DFT-HSE06 gives Pd₅ZnSe (P4/mmm) a calculated band gap E_g of 0.00 eV.
DFT-r2SCAN predicts that Ba₃P₆O₆N₈ (P3̄) has a conduction-band effective mass of 1.30 mₑ.